Simulation summary

| Crystal | Symmetry | Functional | Result |
|---|---|---|---|
| In2Ga2AsP2Sb | P2 | r2SCAN meta-GGA | highest Gamma-point phonon wavenumber of the calculated cell 312.3 1/cm; mixing energy relative to In2Ga2P3Sb and In2Ga2As3Sb in the Cmm2 structure 2.511 meV per atom |
| Sc3SeSiTe | Imm2 | PET-MAD-S 1.6 (machine-learned potential) | highest Gamma-point phonon wavenumber of the calculated cell 346.3 1/cm; mixing energy relative to Sc3SiSe2 and Sc3SiTe2 in the Immm structure 17.92 meV per atom |
| Bi7Sb | R3m | DFT-LDA | highest Gamma-point phonon wavenumber of the calculated cell 123.3 1/cm; mixing energy relative to Bi and Sb in the R-3m structure 2.585 meV per atom |
| GaInS3TeZn | P1 | HSE06 hybrid DFT | highest Gamma-point phonon wavenumber of the calculated cell 333.3 1/cm; mixing energy relative to ZnInGaTe4 and ZnInGaS4 in the I-4 structure 23.04 meV per atom |
| Ga2InNb3Ru6 | Immm | HSE06 hybrid DFT | highest Gamma-point phonon wavenumber of the calculated cell 256.1 1/cm |
| SrInSnH | P3m1 | PBE0+SOC | highest Gamma-point phonon wavenumber of the calculated cell 1149 1/cm |
| AsIn4NPSb | Cm | GGA-PBEsol | highest Gamma-point phonon wavenumber of the calculated cell 488.1 1/cm; mixing energy relative to In4NP2As and In4NSb2As in the Cm structure -6.655 meV per atom |
| AlIrRhTa | R3m | MACE-MPA-0 (machine-learned potential) | highest Gamma-point phonon wavenumber of the calculated cell 274.2 1/cm |
| AuSeBr | P-1 | PET-OMAD-S+D3(BJ) (machine-learned potential) | highest Gamma-point phonon wavenumber of the calculated cell 255.3 1/cm |
| Tl2PbCl4 | C2/m | GGA-PBEsol | highest Gamma-point phonon wavenumber of the calculated cell 201.6 1/cm |
| Cs2NaP | P6_3/mmc | AM05 | highest Gamma-point phonon wavenumber of the calculated cell 191.1 1/cm |
| BrCs2H3K2 | Pmmm | r²SCAN+D4 | highest Gamma-point phonon wavenumber of the calculated cell 688.1 1/cm |
| ordered Cs0.5Rb0.5Sr0.5Ca0.5As | Pmm2 | r2SCAN meta-GGA | highest Gamma-point phonon wavenumber of the calculated cell 204.8 1/cm; mixing energy relative to Rb2SrCaAs2 and Cs2SrCaAs2 in the P-4m2 structure 3.393 meV per atom |
| BeCd4STe4 | Imm2 | r2SCAN meta-GGA | highest Gamma-point phonon wavenumber of the calculated cell 453.1 1/cm |
| zinc-blende HgSe | F-43m | GGA-PBEsol | highest Gamma-point phonon wavenumber of the calculated cell 165.8 1/cm |
| BiMnRh | F-43m | SevenNet-l3i5 (machine-learned potential) | highest Gamma-point phonon wavenumber of the calculated cell 199.1 1/cm |
| MnNa2ScSe4 | P2/m | PET-OMat-S (machine-learned potential) | highest Gamma-point phonon wavenumber of the calculated cell 254.7 1/cm |
| ordered Co2Si0.25Ge0.75 | Pm-3m | PET-OMat-S (machine-learned potential) | highest Gamma-point phonon wavenumber of the calculated cell 391.7 1/cm; mixing energy relative to Co2Si and Co2Ge in the Fm-3m structure 0.772 meV per atom |
| Bi2SSeTe | Cm | r²SCAN+D3(BJ) | highest Gamma-point phonon wavenumber of the calculated cell 225.0 1/cm; mixing energy relative to Bi2Se2Te and Bi2S2Te in the R-3m structure 0.266 meV per atom |
| Al3NPAs | Cm | PET-OMAD-S (machine-learned potential) | highest Gamma-point phonon wavenumber of the calculated cell 646.3 1/cm |
| BiInS | C2/m | rVV10 | highest Gamma-point phonon wavenumber of the calculated cell 246.4 1/cm |
| HgPbS2 | P-4m2 | GGA-PBEsol | highest Gamma-point phonon wavenumber of the calculated cell 264.4 1/cm |
| Al3Cd2La6Zn | Cmmm | PET-MAD-S 1.6 (machine-learned potential) | highest Gamma-point phonon wavenumber of the calculated cell 204.1 1/cm; mixing energy relative to La2AlCd and La2AlZn in the P4/mmm structure 6.496 meV per atom |
| Cl2La2O3Pb2S | Pm | HSE06 hybrid DFT | highest Gamma-point phonon wavenumber of the calculated cell 460.2 1/cm |